Computed values

crystal	symmetry	case	method	remark	in-plane (⊥ c) lattice thermal conductivity at room temperature [W/(m·K)]
Ag2InGaO4 (silver indium gallium oxide)	R-3m, rhombohedral	superlattice with 1/1 periodicity	DFT-r2SCAN	-	12.18
CdCN2	R-3m	-	DFT-r2SCAN	doubtful: two programs disagree under PBEsol	6.408
Sc2AlN3 (scandium aluminum nitride)	P-3m1, trigonal	+2.4% biaxial strain parallel to (0001)	DFT-PBEsol	doubtful: two programs disagree under PBEsol	14.92